crystal & space group & theory & lowest optical phonon at Γ (negative if imaginary) by a learned potential [cm⁻¹] & highest phonon at Γ without the LO shift by a learned potential [cm⁻¹] & lowest phonon among the waves that double the cell (negative if imaginary) by a learned potential [cm⁻¹] & most imaginary phonon (negative, or 0 if there is none) by a learned potential [cm⁻¹] & top of the phonon spectrum by a learned potential [cm⁻¹] \\
\hline
orthorhombic CoMoF$_{7}$ & No. 74 & PET-OMat, harmonic, on a structure that the potential relaxed and DFT didn't & 25 & 702 & -21 & -21 & 710 \\
Zr2OSe3 & P-3m1 & PET-MAD, harmonic, on a structure that the potential relaxed and DFT didn't & 2 & 666 & -208 & -208 & 666 \\